Crystal, Space group, System, Theory, Remark, Result
CH2CHCHCH2 adsorbed on the Ir(111) surface, -, -, detailed balance with unit sticking on optB88-vdW//rev-vdW-DF2, the same calculation in rev-vdW-DF2 missed its lab check on binding energies, log10(kd/s⁻¹) for desorption at 200 °C -5.1; log10(kd/s⁻¹) for desorption at 300 °C -0.9; log10(kd/s⁻¹) for desorption at 400 °C 2.0
OH-passivated Si(111) with one OH per outermost Si atom, -, "etch step (*Si)3Si(OH) + HBr(g) → (*Si)3SiBr + H2O(g) (HBr replacing OH), in-plane cell area of 1.15 nm²", RPBE//r²SCAN+rVV10, not checked against measurements, energy of reaction for infinitely separated reactants and products -0.18 eV; energy change on forming the adsorbed products from the separated reactants 0.19 eV; desorption energy E_des of the volatile product -0.37 eV
cubic CoSi2 (cobalt disilicide), Fm-3m, off-center Hf on Co's site, r²SCAN, not checked against measurements, "formation energy relative to the most stable Hf site in the extreme Co-rich limit, where a native defect has zero formation energy 2.01 eV; formation energy relative to the most stable Hf site in the extreme Si-rich limit, where a native defect has zero formation energy 1.07 eV; formation energy above that of the most favorable Hf site, for chemical potentials at the middle of their allowed range 1.54 eV"
elementary step Al(C2H5)3Br* → Al(C2H5)3* + Br* at the Al/Sc-terminated (111) surface of Al3Sc, -, -, optB88-vdW//rev-vdW-DF2, the same calculation in rev-vdW-DF2 missed its lab check; no saddle was found on the path, proposed-path barrier height above the adsorbed initial state 0.03 eV
baddeleyite-type hafnium(IV) oxide, -, "C incorporated on the O sublattice next to H at an interstitial site (C_{O}–H_{i}), charge +3, at a 3-fold site of O, C1 symmetry, atom: the defect's C, with 1 H, 2 O and 3 Hf as neighbours", r²SCAN, -, "largest principal self-force constant with all other atoms frozen 51.4 eV/Å²; on-site IFC (intermediate axis, other atoms fixed) 28.3 eV/Å²; on-site force constant along the softest direction (all other atoms fixed) 24.6 eV/Å²"
tetragonal SnO2 (tin(IV) oxide), P4_2/mnm, "slip by [10-1] on (101), d = 1.03 Å between the atomic planes on either side of the cut", LDA on r²SCAN geometries, not checked against measurements, γus (normal and lateral relaxation) 3127 mJ/m²
1L-GeSe in the SnS-type phase, -, "under +2% uniaxial strain along the zigzag direction, armchair lattice constant fixed, relaxed from a polar initial structure", r²SCAN+rVV10, not checked against measurements, valence band maximum relative to the vacuum above (at 0.78 of the way from Γ to X) -5.079 eV; vacuum-aligned CBM at fractional position 0.76 along Γ→Y (top-side vacuum reference) -3.324 eV
reaction Ru(chd)(CO)2* → Ru(chd)(CO)* + CO* on Ru(10-11), -, "chd: 1,3-cyclohexadiene", rev-vdW-DF2, this method missed its lab check; no saddle was found on the path, proposed-path barrier height above the adsorbed initial state 0.21 eV